First-principles data

formula	space group	case	theory	remark	result
LaYAgZn	#99	strontium substituting for yttrium (Sr_Y), 1 of 8 replaced	PET-OMat-S (machine-learned potential)	-	substitution energy 0.5 eV
Ge6SiC	R3m	(11-20) surface, 3.8 Å film	r2SCAN	-	mean distance to the nearest neighbour 2.186 Å; distance between the film's outermost nuclei 2.867 Å; shortest distance between two atoms 1.805 Å
W3MoC4	P-6m2	neutral C vacancy (next to 3 Mo and 3 W), 32-atom cell, from the pure elements	HSE06	doubtful: it includes the strain energy of another functional's geometry	formation energy 2.9 eV
Cu2HfSe3	#12	(110) slab, slab thickness = 7.5 Å	PBEsol	-	ionization energy 5.3 eV